DFT results

Q: What does MACE-MPA-0 (machine-learned potential) give for Mn5Ge (Cmmm) (remark: doubtful: it relaxed to a cell whose proportions differ from the given one's by over 8%)?
A: The isotropic shear modulus μ (Hill approximation) is 70.00 GPa, the aggregate Young's modulus Y (VRH) is 182.9 GPa, the ν_VRH is 0.307, the polycrystalline longitudinal sound velocity is 5.473 km/s, the vt (polycrystal) is 2.890 km/s and the Debye temperature ΘD from the average sound velocity is 426.5 K.

Q: What does MACE-MPA-0 (machine-learned potential) give for Mg3La3Au2In (P-62m, No. 189)?
A: The isotropic shear modulus μ (Hill approximation) is 21.69 GPa, the aggregate Young's modulus Y (VRH) is 57.51 GPa, the second-order elastic constant C11 is 75.21 GPa, the second-order elastic constant C12 is 33.47 GPa, the second-order elastic constant C13 is 51.66 GPa and the second-order elastic constant C33 is 80.59 GPa.

Q: What does MACE-MPA-0 (machine-learned potential) give for V4FeGe3 (I4/mcm, No. 140)?
A: The isotropic shear modulus μ (Hill approximation) is 83.33 GPa, the aggregate Young's modulus Y (VRH) is 217.1 GPa, the second-order elastic constant C11 is 321.9 GPa, the second-order elastic constant C12 is 118.2 GPa, the second-order elastic constant C13 is 113.3 GPa and the second-order elastic constant C33 is 314.4 GPa.

Q: What does PET-OMat-S (machine-learned potential) give for ScPd6Ga2 (C2/m)?
A: The isotropic shear modulus μ (Hill approximation) is 20.81 GPa, the aggregate Young's modulus Y (VRH) is 59.41 GPa, the ν_VRH is 0.427, the polycrystalline longitudinal sound velocity is 4.123 km/s, the vt (polycrystal) is 1.469 km/s and the Debye temperature ΘD from the average sound velocity is 198.3 K.

Task: estimate the EAM (force field) result for FeCo4Ni8 (C2/m).
Answer: isotropic shear modulus μ (Hill approximation) 73.27 GPa, aggregate Young's modulus Y (VRH) 192.7 GPa, ν_VRH 0.315, polycrystalline longitudinal sound velocity 5.548 km/s, vt (polycrystal) 2.883 km/s and Debye temperature ΘD from the average sound velocity 431.5 K

Task: estimate the PET-OMat-S (machine-learned potential) result for SrPdIn2Ga2 (Cmc21, No. 36).
Answer: isotropic shear modulus μ (Hill approximation) 21.43 GPa, aggregate Young's modulus Y (VRH) 56.02 GPa, highest phonon frequency at q = 0 for the cell used in the calculation 178.7 1/cm, mixing enthalpy with respect to Cmcm SrPdIn4 and Cmcm SrPdGa4 31.05 meV/atom, ν_VRH 0.307 and polycrystalline longitudinal sound velocity 3.382 km/s

Task: estimate the PET-OMAD-S (machine-learned potential) result for KInS (Cmcm, No. 63).
Answer: isotropic shear modulus μ (Hill approximation) 11.80 GPa, aggregate Young's modulus Y (VRH) 30.42 GPa, ν_VRH 0.289, polycrystalline longitudinal sound velocity 3.346 km/s, vt (polycrystal) 1.822 km/s and Debye temperature ΘD from the average sound velocity 197.0 K

Task: estimate the SevenNet-0+D3(BJ) (machine-learned potential) result for ZnGa2SiAs4 (I-42m).
Answer: isotropic shear modulus μ (Hill approximation) 22.10 GPa, aggregate Young's modulus Y (VRH) 59.46 GPa, second-order elastic constant C11 84.43 GPa, second-order elastic constant C12 55.61 GPa, second-order elastic constant C13 53.24 GPa and second-order elastic constant C33 83.63 GPa

Q: What does PET-OMat-S (machine-learned potential) give for Zr2Ta2MoC5 (Imm2)?
A: The isotropic shear modulus μ (Hill approximation) is 176.8 GPa, the aggregate Young's modulus Y (VRH) is 437.4 GPa, the ν_VRH is 0.237, the polycrystalline longitudinal sound velocity is 7.175 km/s, the vt (polycrystal) is 4.215 km/s and the Debye temperature ΘD from the average sound velocity is 613.0 K.

Task: estimate the MACE-MPA-0 (machine-learned potential) result for NbTaW7 (Fmm2, No. 42).
Answer: isotropic shear modulus μ (Hill approximation) 133.2 GPa, aggregate Young's modulus Y (VRH) 353.5 GPa, highest phonon frequency at q = 0 for the cell used in the calculation 241.4 1/cm, mixing enthalpy with respect to I4/mmm NbW8 and I4/mmm NbTa8 -32.90 meV/atom, ν_VRH 0.327 and polycrystalline longitudinal sound velocity 5.447 km/s

Q: What does SevenNet-0 (machine-learned potential) give for Cr3WB4 (Pc, No. 7)?
A: The isotropic shear modulus μ (Hill approximation) is 85.66 GPa, the aggregate Young's modulus Y (VRH) is 234.8 GPa, the highest phonon frequency at q = 0 for the cell used in the calculation is 687.2 1/cm, the mixing enthalpy with respect to I41/amd CrB and I41/amd WB is 16.74 meV/atom, the ν_VRH is 0.370 and the polycrystalline longitudinal sound velocity is 6.867 km/s.

Task: estimate the rVV10 result for HfTiPt2Se8 (C2, No. 5).
Answer: isotropic shear modulus μ (Hill approximation) 17.06 GPa, aggregate Young's modulus Y (VRH) 44.28 GPa and ν_VRH 0.297

Q: What does PET-OMat-S (machine-learned potential) give for HfTi3N4Se2 (Cm, No. 8)?
A: The isotropic shear modulus μ (Hill approximation) is 76.94 GPa, the aggregate Young's modulus Y (VRH) is 195.8 GPa, the highest phonon frequency at q = 0 for the cell used in the calculation is 666.1 1/cm, the mixing enthalpy with respect to P-3m1 Ti2N2Se and P-3m1 Hf2N2Se is 15.61 meV/atom, the ν_VRH is 0.273 and the polycrystalline longitudinal sound velocity is 6.141 km/s.

Q: What does PET-OMat-S (machine-learned potential) give for Ru3Pt5Al8 (Pm-3m, No. 221)?
A: The isotropic shear modulus μ (Hill approximation) is 59.90 GPa, the aggregate Young's modulus Y (VRH) is 162.8 GPa, the second-order elastic constant C11 is 229.3 GPa, the second-order elastic constant C12 is 173.9 GPa, the second-order elastic constant C44 is 99.78 GPa and the highest phonon frequency at q = 0 for the cell used in the calculation is 369.3 1/cm.

Q: What does DFT (PBEsol) give for ZnHfN2 (I-42d)?
A: The isotropic shear modulus μ (Hill approximation) is 48.63 GPa, the aggregate Young's modulus Y (VRH) is 132.0 GPa, the second-order elastic constant C11 is 183.0 GPa, the second-order elastic constant C12 is 131.1 GPa and the second-order elastic constant C13 is 136.5 GPa.

Q: What does PET-MAD-S 1.6 (machine-learned potential) give for SrPb2Te3 (Immm)?
A: The isotropic shear modulus μ (Hill approximation) is 20.49 GPa, the aggregate Young's modulus Y (VRH) is 52.23 GPa, the ν_VRH is 0.275, the polycrystalline longitudinal sound velocity is 3.105 km/s, the vt (polycrystal) is 1.731 km/s and the Debye temperature ΘD from the average sound velocity is 174.1 K.

Q: What does PET-OMAD-S (machine-learned potential) give for Cd4HgS2Se3 (Cm)?
A: The isotropic shear modulus μ (Hill approximation) is 14.51 GPa, the aggregate Young's modulus Y (VRH) is 39.94 GPa, the ν_VRH is 0.377, the polycrystalline longitudinal sound velocity is 3.529 km/s, the vt (polycrystal) is 1.570 km/s and the Debye temperature ΘD from the average sound velocity is 176.2 K.

Q: What does DFT (PBEsol) give for LiNbO3-type ZnGeO3 (R3c, No. 161)?
A: The isotropic shear modulus μ (Hill approximation) is 108.4 GPa, the aggregate Young's modulus Y (VRH) is 278.7 GPa, the second-order elastic constant C11 is 402.4 GPa, the second-order elastic constant C12 is 171.1 GPa, the second-order elastic constant C13 is 126.9 GPa and the second-order elastic constant C33 is 316.7 GPa.

Task: estimate the EAM (force field) result for Cu5CoPt2Ni6 (Cm, No. 8).
Answer: isotropic shear modulus μ (Hill approximation) 62.40 GPa, aggregate Young's modulus Y (VRH) 165.9 GPa, highest phonon frequency at q = 0 for the cell used in the calculation 293.2 1/cm, ν_VRH 0.329, polycrystalline longitudinal sound velocity 4.612 km/s and vt (polycrystal) 2.328 km/s

Task: estimate the MACE-MPA-0 (machine-learned potential) result for MnFeAu4Ag12 (P-1, No. 2).
Answer: isotropic shear modulus μ (Hill approximation) 26.31 GPa, aggregate Young's modulus Y (VRH) 72.06 GPa, highest phonon frequency at q = 0 for the cell used in the calculation 163.1 1/cm, mixing enthalpy with respect to C2/m MnAu2Ag6 and C2/m FeAu2Ag6 0.419 meV/atom, ν_VRH 0.369 and polycrystalline longitudinal sound velocity 3.323 km/s

Q: What does PET-OMat-S (machine-learned potential) give for Ba3Sr2CaPd3Ag3 (C2)?
A: The isotropic shear modulus μ (Hill approximation) is 13.86 GPa, the aggregate Young's modulus Y (VRH) is 35.79 GPa, the highest phonon frequency at q = 0 for the cell used in the calculation is 150.8 1/cm, the mixing enthalpy with respect to Amm2 BaSrPdAg and Amm2 BaCaPdAg is 1.143 meV/atom, the ν_VRH is 0.291 and the polycrystalline longitudinal sound velocity is 2.899 km/s.

Q: What does MACE-MPA-0 (machine-learned potential) give for Na2LiCoH6 (P-3m1, No. 164)?
A: The isotropic shear modulus μ (Hill approximation) is 16.18 GPa, the aggregate Young's modulus Y (VRH) is 41.47 GPa, the second-order elastic constant C11 is 62.74 GPa, the second-order elastic constant C12 is 19.87 GPa, the second-order elastic constant C13 is 6.20 GPa and the second-order elastic constant C33 is 96.54 GPa.

Q: What does DFT (PBEsol) give for SrPtO3 (Cmcm)?
A: The isotropic shear modulus μ (Hill approximation) is 73.17 GPa, the aggregate Young's modulus Y (VRH) is 190.5 GPa, the ν_VRH is 0.302, the polycrystalline longitudinal sound velocity is 5.368 km/s and the vt (polycrystal) is 2.859 km/s.

Task: estimate the PET-OMat-S (machine-learned potential) result for Nb2W2Mo3 (C2/m).
Answer: isotropic shear modulus μ (Hill approximation) 94.75 GPa, aggregate Young's modulus Y (VRH) 251.3 GPa, ν_VRH 0.326, polycrystalline longitudinal sound velocity 5.516 km/s, vt (polycrystal) 2.801 km/s and Debye temperature ΘD from the average sound velocity 366.9 K

Task: estimate the PET-OMat-S (machine-learned potential) result for PtNi3Al4 (I4/mmm, No. 139).
Answer: isotropic shear modulus μ (Hill approximation) 57.65 GPa, aggregate Young's modulus Y (VRH) 154.8 GPa, second-order elastic constant C11 272.0 GPa, second-order elastic constant C12 66.28 GPa, second-order elastic constant C13 150.4 GPa and second-order elastic constant C33 194.8 GPa

Q: What does SevenNet-0 (machine-learned potential) give for CaLaSe2 (P4/mmm, No. 123)?
A: The isotropic shear modulus μ (Hill approximation) is 21.48 GPa, the aggregate Young's modulus Y (VRH) is 57.13 GPa, the second-order elastic constant C11 is 84.50 GPa, the second-order elastic constant C12 is 59.58 GPa, the second-order elastic constant C13 is 24.92 GPa and the second-order elastic constant C33 is 116.0 GPa.

Task: estimate the DFT (PBEsol) result for MgGaAlSe2TeS (P1, No. 1).
Answer: isotropic shear modulus μ (Hill approximation) 17.96 GPa, aggregate Young's modulus Y (VRH) 45.93 GPa, highest phonon frequency at q = 0 for the cell used in the calculation 405.5 1/cm, mixing enthalpy with respect to C2 MgGaAlSe2Te2 and C2 MgGaAlSe2S2 7.889 meV/atom, ν_VRH 0.279 and polycrystalline longitudinal sound velocity 3.812 km/s

Q: What does PET-OMat-S (machine-learned potential) give for Ba4SbS2 (Cmcm, No. 63)?
A: The isotropic shear modulus μ (Hill approximation) is 13.95 GPa, the aggregate Young's modulus Y (VRH) is 36.00 GPa, the ν_VRH is 0.290, the polycrystalline longitudinal sound velocity is 3.261 km/s, the vt (polycrystal) is 1.773 km/s and the Debye temperature ΘD from the average sound velocity is 173.2 K.

Q: What does PET-MAD-S 1.6 (machine-learned potential) give for Sr3NBi (Pm-3m)?
A: The isotropic shear modulus μ (Hill approximation) is 36.56 GPa, the aggregate Young's modulus Y (VRH) is 86.42 GPa, the second-order elastic constant C11 is 93.96 GPa, the second-order elastic constant C12 is 20.91 GPa, the second-order elastic constant C44 is 36.58 GPa and the ν_VRH is 0.182.

Q: What does PET-OMat-S (machine-learned potential) give for ordered RuGe0.25Si0.75 (P4/mmm, No. 123)?
A: The isotropic shear modulus μ (Hill approximation) is 105.6 GPa, the aggregate Young's modulus Y (VRH) is 276.0 GPa, the second-order elastic constant C11 is 468.1 GPa, the second-order elastic constant C12 is 120.7 GPa, the second-order elastic constant C13 is 130.1 GPa and the second-order elastic constant C33 is 443.1 GPa.

Q: What does PET-OMat-S+D3(BJ) (machine-learned potential) give for Y2ScH3I6 (Cm, No. 8)?
A: The isotropic shear modulus μ (Hill approximation) is 16.77 GPa, the aggregate Young's modulus Y (VRH) is 42.58 GPa, the highest phonon frequency at q = 0 for the cell used in the calculation is 1014 1/cm, the mixing enthalpy with respect to R3m ScHI2 and R3m YHI2 is 6.252 meV/atom and the ν_VRH is 0.269.

Task: estimate the PET-OMat-S (machine-learned potential) result for Fe2Co4Ni3Pd (P1, No. 1).
Answer: isotropic shear modulus μ (Hill approximation) 73.35 GPa, aggregate Young's modulus Y (VRH) 191.6 GPa, highest phonon frequency at q = 0 for the cell used in the calculation 280.1 1/cm, mixing enthalpy with respect to C2/m FeCo2Ni2 and C2/m FeCo2Pd2 10.85 meV/atom, ν_VRH 0.306 and polycrystalline longitudinal sound velocity 5.372 km/s